First-principles data

TlCuZrSe2S (Cmcm) was studied in HSE06, where its calculated bandgap equals 1.2 eV.
monoclinic Rh2SeSBr2 (Cm, monoclinic) was studied in r2SCAN+rVV10, where its calculated bandgap equals 0.9 eV.